DFT results

crystal, symmetry, case, functional, ion-clamped IPA dielectric constant computed on HSE06 bands
Ba2Pb4(OH)2S5, C2, wavelength: 589, HSE06 with independent particles, 7.90